According to DFT-r2SCAN, Zr4Fe4Si7 (I4/mmm) has a bulk modulus K of 158 GPa. According to DFT-HSE06, thenardite-type cadmium orthosilicate has a calculated smallest valence-to-conduction band separation at the same k-point of 3.36 eV and a calculated energy gap including spin-orbit interaction of 3.24 eV. At the DFT-HSE06 level, tetragonal Ag2MgGeTe4 (I-42m) shows a calculated smallest valence-to-conduction band separation at the same k-point of 0.82 eV, a mass density of 5.32 g cm⁻³ and an energy relative to competing phases of 8 meV per atom. According to DFT-HSE06, Tm2GeS (I41/amd) (remark: 4f levels left out) has a calculated E_gap of 0.0 eV. According to DFT-r2SCAN, KV3O8 (P21/m) has a heat of formation of -2.5 eV/atom. According to r2SCAN+rVV10, Ag8Hg16In7ZrSe32 (P1) has a rigidity modulus of 11 GPa and a Young's modulus of 30 GPa. At the DFT-r2SCAN level, tetragonal Hf2Ga (I4/mcm) shows a bulk modulus K of 125 GPa. At the DFT-r2SCAN level, the (11-23) rhombohedral Y2Al3Si surface (R-3m) shows a surface energy γ of 1.3 J/m^2. According to DFT-r2SCAN, the (132) orthorhombic Rh4SnSb surface (Cmcm) has an adsorption energy of the undissociated H2O molecule with the r²SCAN meta-GGA of -0.53 eV. At the r2SCAN+rVV10 level, CaSb2Te4 (R-3m) shows a shallow-donor binding energy in the hydrogenic effective-mass approximation of 1.4 meV, an effective Bohr radius of a hydrogenic donor of 114.4 angstrom and a static relative permittivity εr screening a point charge of 46.2. At the DFT-r2SCAN level, tetragonal ZrNb7Ga24 (P4/mmm) shows a V/N of 16 Å3/atom. At the DFT-r2SCAN level, the (03-2) triclinic RhGe15Te8Se8 surface (P1) shows a surface energy γ of 0.2 J/m^2.